DFT results

Crystal & Symmetry & System & Method & Remark & Result \\
\hline
IGZO & P2/m & Ga self-interstitial, Ga and Zn ordered in rows, charge +3, atom: Ga with 5 O at 1.86 to 2.05 Å and 1 Zn at 2.61 Å, part of the defect & HSE06 ΔSCF on r2SCAN geometries & such values missed their lab check, which had only other elements; metastable, as the same atoms form a lower defect & Ga 2p core-level shift (CLS) referenced to the ideal bulk crystal 1.38 eV \\
HfSi2 & Cmcm & C on Si's site, the 4c Si site whose nearest neighbor is Si at 2.39 Å & DFT-PBEsol & not checked against measurements & formation energy above that of the most favorable C site, at the Hf-rich extreme where the formation energy of a native defect falls to zero 0.00 eV; formation energy above that of the most favorable C site, at the Si-rich extreme where the formation energy of a native defect falls to zero 0.93 eV; ΔEf relative to the most stable C site (midpoint chemical potentials) 0.00 eV \\
dissociative ionization of gaseous TeO2F into TeOF + O⁺ + 2 e⁻ by electron impact & - & - & ωB97M-V//ωB97X-D3(BJ) & not checked against measurements & 0 K thermochemical limit for the reaction 16.24 eV \\
antipolar orthorhombic (Pbca) HfO2 with Al on 12.5% of the cation sites and compensating vacancies on 3.12% of the O sites, with the dopants clustered on neighbouring sites & - & Hf28Al4O62 supercell, zero stress & DFT (LDA) & not checked against measurements & short lattice constant of the pseudocubic cell 4.907 Å; second-longest pseudocubic lattice parameter 4.938 Å; long-axis lattice parameter of the pseudocubic cell 5.144 Å \\
bare α-quartz SiO2(0001), closed by siloxane bridges & - & etch step (*O)4Si + HF(g) → (*O)3SiF + *OH (HF breaking the Si-O back bond), surface unit cell of 1.44 nm² & transition-state theory on HSE06-D3(BJ)//r2SCAN+rVV10 & r2SCAN+rVV10 missed its lab check on barriers; a higher saddle may lie on the way & common logarithm of the reaction frequency per free site in s⁻¹ at 25 °C, gas supplied at 1 Torr -27.3; common logarithm of the reaction frequency per free site in s⁻¹ at 250 °C, gas supplied at 1 Torr -14.7; common logarithm of the reaction frequency per free site in s⁻¹ at 600 °C, gas supplied at 1 Torr -8.0; log10 of the rate constant (s⁻¹) from the adsorbed state at 25 °C -21.5; log10 of the rate constant (s⁻¹) from the adsorbed state at 250 °C -7.6 \\
pristine Mo(110) & - & reaction Ru(tmm)(CO)3 → C7H5O3Ru* + H* (by C-H scission; Ru(tmm)(CO)3 = tricarbonyl(trimethylenemethane)ruthenium) at a full inhibitor layer of bis(dimethylamino)dimethylsilane (bound by SiMe2(NMe2)2 → SiC6H17N2* + ½ H2; 2.0 per nm²), 10 Pa gas pressure, 1.54 nm² cell & transition-state theory on rev-vdW-DF2//r2SCAN+rVV10 & not checked against measurements; an unconfirmed saddle; the inhibitors move aside, over an unknown barrier; with estimated vibrations & log10(k_−1/s⁻¹) for the reverse step at 250 °C 9.8; base-10 logarithm of the reactive sticking coefficient, 250 °C -1.9 \\
F-terminated m-HfO2(-111) (18.3 F nm⁻²) & - & surface Hf atom (bonded to 3 O and 4 F, and to O of the adsorbate; 2.2 Å below the adsorbate-free surface's top heavy atom) beside intact adsorbed RuO4, adsorbed at a surface density of 0.76 × 10¹⁴ per cm² & r2SCAN ΔSCF on r2SCAN+rVV10 geometries & its lab check passed, but had no case like this; the surface is metastable, as it has a lower form; its calibration, in a metal, may not carry over; a bond of the surface opens; less sure for a transition metal in a compound & binding energy Eb of the hafnium 4f7/2 level with respect to the vacuum level of the surface without adsorbates (calibrated to one measured line) 24.83 eV \\
Si(100)-(2×1) with one Si–OH and one Si–H per dimer and all Si–OH sites along the same edge of the row & - & reaction O-H* + MoO2Cl2 → O-MoO2Cl* + HCl, 10 Pa gas pressure, 1.18 nm² cell & transition-state theory on optB88-vdW//r2SCAN+rVV10 & r2SCAN+rVV10 missed its lab check on sticking probabilities & Arrhenius activation energy of the surface reaction starting from the adsorbed state at 250 °C 0.59 eV; log10 k_fwd (k_fwd in s⁻¹, adsorbed reactant) at 250 °C 7.2; log10(k_−1/s⁻¹) for the reverse step at 250 °C 10.5; base-10 logarithm of the reactive sticking coefficient, 250 °C -2.5 \\